Simulation summary

According to DFT (LDA), a Ge-for-Si substitution (next to 3 Co and 6 Ti) in TiCoSi (P-62m) (11.1% Ge doping) has a density of states within about 0.4 eV of the Fermi level of 0.761 states/eV per atom, a net spin moment of the cell of 0.001 μB and a largest spin moment on one atom of 0.000 μB.
According to DFT-PBEsol, a neutral missing Ga atom (next to 1 P and 3 Sb) in ordered GaP0.5Sb0.5 (P3m1) (36-atom supercell, referenced to the pure elements) has a formation energy of 1.25 eV.
At the DFT-r2SCAN level, the (0001) face of Ni2O3 (nickel(III) oxide) (R-3c) (8.8 Å slab) shows an ionization potential of 5.54 eV.
According to DFT-PBEsol, an In-for-Sn substitution in ordered Sn0.25Si0.75 (R-3m) (site fraction 1/8) has a substitution energy of 0.36 eV.
According to PET-OMat-S (machine-learned potential), a neutral Ir-on-Ni antisite (site 2 of 3) in Ni3IrSi4 (Pm) (32-atom supercell, referenced to the pure elements) has a formation energy of -0.43 eV.
According to DFT-r2SCAN, the GaAlAsSb(11-20) surface (R3m) (8.3 Å slab) has a calculated band gap of 1.05 eV.
At the HSE06@PBE level, the AgTlTe(010) surface (Pnma) (7.3 Å slab) shows an ionization potential of 5.07 eV.
According to DFT-r2SCAN, a neutral Si vacancy (site 2 of 4) in GeSi4 (C2/m) (30-atom cell, Si-rich) (remark: doubtful: it includes the strain energy of another functional's geometry) has a formation energy of 3.80 eV.